Computed values

Cd2Si2AsP3 [C2, no. 5]
functional: a fit to the RPA's screening (on r2SCAN's bands)
reciprocal screening length: 1.23 Å⁻¹

Hf5Ge2B8 [P-6m2]
functional: DFT (PBEsol)
crystal density: 10.78 g/cm³
E_hull (compound itself excluded from the hull): 57 meV/atom
electronic DOS g(E_F): 0.13 per eV per atom